an O vacancy near the interface of HfSiO4 on Si(001), 0.4 Å into the amorphous HfSiO4 from interface 1, the upper (001) face of Si against HfSiO4, total charge +2, reaction: H in the O vacancy + H on a nearby anion → the vacancy + H2 / DFT (r2SCAN) (remark: one path at one site in one model; the reactants have a lower arrangement; only H's modes are counted; not checked against measurements) / zero-point correction to the forward barrier (with hydrogen) -0.152 eV / zero-point correction to the forward barrier (with deuterium) -0.107 eV / zero-point correction to the reverse barrier (with hydrogen) -0.020 eV / zero-point correction to the reverse barrier (with deuterium) -0.014 eV / zero-point correction to the reaction energy (with hydrogen) -0.131 eV / zero-point correction to the reaction energy (with deuterium) -0.093 eV